Computed values

According to GGA-PBEsol, nickel gallium arsenide (NiGaAs) (space group #216) has a mean atomic volume of 15.1 Å³/atom.